Computed values

AM05 run on Hf-Ta compound Hf4Ta3 (Imm2), at 6 GPa finished: density of states within about 0.2 eV of the Fermi level = 1.257 states/eV per atom
r2SCAN run on cobalt nickel germanide (CoNiGe4) (R-3m) finished: density of states within about 0.2 eV of the Fermi level = 0.272 states/eV per atom